DFT results

NiCrO4 (space group Cmcm), transition: Néel / r2SCAN fit to orders, Monte Carlo / T_N (fit to magnetic configurations): 19 K; vs lab value: Néel temperature = 23 K (orthorhombic)